gaseous Co(C12H15Si)(cod) (C12H15Si has SMILES C[Si](C)(C)[c-]1ccc2ccccc21), from the crystal with space group Pbca, 8 formula units per primitive cell by r2SCAN on an unrelaxed geometry taken from a crystal → E(S = 1) − E(S = 0) 124 kJ/mol, E(S = 2) − E(S = 0) 355 kJ/mol